Calculated properties

Calculations on As2S2Se [R-3m, rhombohedral] with r2SCAN+D3(BJ) yield a ρ of 4.605 g/cm3, an average nearest-neighbor distance ⟨dNN⟩ of 2.550 Å, a unit-cell parameter a of 3.657 Å, a c-axis length of 27.36 Å and a mean bond length between the As site and its 3 nearest neighbours of 2.495 Å. With DFT-r2SCAN, we obtain for PdIr3Ce2Si4 [P-4m2, tetragonal] (under 5 GPa pressure) a magnetization M of 0.14 μB/atom. With PET-OMat-S (machine-learned potential), we obtain for Ru3MnV2 [P4/mmm, tetragonal] (remark: not the ground state) a Voigt–Reuss–Hill shear modulus of 84.21 GPa, a Hill-averaged Young's modulus of 221.0 GPa, a single-crystal elastic constant C11 of 311.0 GPa, a single-crystal elastic constant C12 of 179.2 GPa, a single-crystal elastic constant C13 of 143.3 GPa and a single-crystal elastic constant C33 of 239.8 GPa. Calculations on Cu2In5 [C2/m] with DFT (LDA) (remark: doubtful: it includes the strain energy of another functional's geometry) yield an E_f of 0.12 eV/atom. Calculations on LiLuBaS2Te [Cmcm, orthorhombic] with DFT-PBEsol yield a hole conductivity effective mass (directional harmonic mean) of 0.412 m_e. Calculations on Au3Zr5 [P4/mmm, tetragonal] with DFT-HSE06 yield an E_f of -0.44 eV/atom. Calculations on Cr2S3Se [P3m1, trigonal] ((0001) plane strained biaxially by +1%, remaining dimensions unchanged) with r2SCAN+rVV10 yield a strain energy of 2.620 meV per atom and a mean in-plane stress (negative in compression) of 2.499 GPa. With DFT (LDA), we obtain for CuRu2Co [P4/mmm, tetragonal] (remark: doubtful) a magnetization M of 0.14 μB/atom.